Calculated properties

BaLuMn₂O₆ [No. 123]
functional: DFT (PBEsol)
remark: without LO-TO splitting
maximum zone-center phonon frequency (no LO-TO splitting): 686 1/cm

CaIr2In7 [I4/mmm]
functional: DFT (PBEsol)
remark: without LO-TO splitting
maximum zone-center phonon frequency (no LO-TO splitting): 210 1/cm

Ga₄Al₃As₃Sb₄ [No. 160]
functional: MACE-MPA-0 (machine-learned potential)
remark: without LO-TO splitting
maximum zone-center phonon frequency (no LO-TO splitting): 331 1/cm

CuBSi₄N₄ [No. 215]
functional: PET-MAD-S 1.6+D3(BJ) (machine-learned potential)
remark: without LO-TO splitting
maximum zone-center phonon frequency (no LO-TO splitting): 1349 1/cm

Y₃PSb₂ [No. 164]
functional: DFT (PBEsol)
remark: without LO-TO splitting
maximum zone-center phonon frequency (no LO-TO splitting): 262 1/cm

Pd₃In [No. 225]
functional: PET-OMat-S (machine-learned potential)
remark: without LO-TO splitting
maximum zone-center phonon frequency (no LO-TO splitting): 172 1/cm

VCu₈ [No. 139]
functional: PET-OMat-S (machine-learned potential)
remark: without LO-TO splitting
maximum zone-center phonon frequency (no LO-TO splitting): 252 1/cm

Mg5CoS6 [C2/m]
functional: PET-OMat-S (machine-learned potential)
remark: without LO-TO splitting
maximum zone-center phonon frequency (no LO-TO splitting): 321 1/cm

W5SiN6 [P3m1]
functional: MACE-MPA-0 (machine-learned potential)
remark: without LO-TO splitting
maximum zone-center phonon frequency (no LO-TO splitting): 691 1/cm

Cs4CrGeBr12 [R-3m]
functional: MACE-MPA-0 (machine-learned potential)
remark: without LO-TO splitting
maximum zone-center phonon frequency (no LO-TO splitting): 218 1/cm

Ta₅W₄Co [No. 123]
functional: DFT (PBEsol)
remark: without LO-TO splitting
maximum zone-center phonon frequency (no LO-TO splitting): 218 1/cm

YRu [No. 194]
functional: PET-OMAD-S (machine-learned potential)
remark: without LO-TO splitting
maximum zone-center phonon frequency (no LO-TO splitting): 309 1/cm

HfTiS₄ [No. 82]
functional: DFT (PBEsol)
remark: without LO-TO splitting
maximum zone-center phonon frequency (no LO-TO splitting): 412 1/cm

TiNi₃ [No. 11]
functional: MEAM (force field)
remark: without LO-TO splitting
maximum zone-center phonon frequency (no LO-TO splitting): 329 1/cm

MgAu2Ga [Fm-3m]
functional: hybrid DFT (HSE06)
remark: without LO-TO splitting
maximum zone-center phonon frequency (no LO-TO splitting): 230 1/cm

Ca₃Cd₂Ge₄ [No. 12]
functional: SevenNet-0 (machine-learned potential)
remark: without LO-TO splitting
maximum zone-center phonon frequency (no LO-TO splitting): 192 1/cm

KSeO4 [P-1]
functional: DFT (PBEsol)
remark: without LO-TO splitting
maximum zone-center phonon frequency (no LO-TO splitting): 925 1/cm

H-type lanthanum pyrosilicate, +1.5% uniaxial strain along [010], other dimensions held
functional: DFT (r2SCAN)
remark: without LO-TO splitting
maximum zone-center phonon frequency (no LO-TO splitting): 1024 1/cm

V₃NbRu₂ [No. 123]
functional: SevenNet-l3i5 (machine-learned potential)
remark: without LO-TO splitting
maximum zone-center phonon frequency (no LO-TO splitting): 290 1/cm

C18H12ClN3O3 [P-1], at 2 GPa
functional: rVV10
remark: without LO-TO splitting
maximum zone-center phonon frequency (no LO-TO splitting): 3211 1/cm

HgPbZn2S3Se [Cm]
functional: DFT (PBEsol)
remark: without LO-TO splitting
maximum zone-center phonon frequency (no LO-TO splitting): 315 1/cm

GaAl₅SbAs₅ [No. 25]
functional: GFN1-xTB (tight binding)
remark: without LO-TO splitting
maximum zone-center phonon frequency (no LO-TO splitting): 378 1/cm

Ti2SiSbTe2 [P-4m2]
functional: DFT (LDA)
remark: without LO-TO splitting
maximum zone-center phonon frequency (no LO-TO splitting): 293 1/cm

Zr₄Cr₃C₂N₅ [No. 160]
functional: SevenNet-0 (machine-learned potential)
remark: without LO-TO splitting
maximum zone-center phonon frequency (no LO-TO splitting): 601 1/cm

C₁₀H₄Cl₅NO₂S [No. 2], -3% uniaxial strain along [001]
functional: rVV10
remark: without LO-TO splitting
maximum zone-center phonon frequency (no LO-TO splitting): 3125 1/cm

Nb₈Si [No. 139]
functional: MACE-MPA-0 (machine-learned potential)
remark: without LO-TO splitting
maximum zone-center phonon frequency (no LO-TO splitting): 309 1/cm

Cs₂InBr₅ [No. 123]
functional: DFT (LDA)
remark: without LO-TO splitting
maximum zone-center phonon frequency (no LO-TO splitting): 202 1/cm

V₂MoGe₂ [No. 127]
functional: DFT (PBEsol)
remark: without LO-TO splitting
maximum zone-center phonon frequency (no LO-TO splitting): 333 1/cm

V₇Ni [No. 139]
functional: MACE-MPA-0 (machine-learned potential)
remark: without LO-TO splitting
maximum zone-center phonon frequency (no LO-TO splitting): 263 1/cm

Zr5Al2C3 [R-3m]
functional: MACE-MPA-0 (machine-learned potential)
remark: without LO-TO splitting
maximum zone-center phonon frequency (no LO-TO splitting): 589 1/cm

MgTaCo₆ [No. 123]
functional: DFT (PBEsol)
remark: without LO-TO splitting
maximum zone-center phonon frequency (no LO-TO splitting): 374 1/cm

PbCdSe2 [P3m1]
functional: PET-MAD-S 1.6 (machine-learned potential)
remark: without LO-TO splitting
maximum zone-center phonon frequency (no LO-TO splitting): 172 1/cm